First-principles data

crystal	symmetry	case	theory	E_vac − EF [eV]
triclinic La2CP(100) surface	P1, no. 1	outermost layer P, subsurface La and La	DFT (r2SCAN)	3.01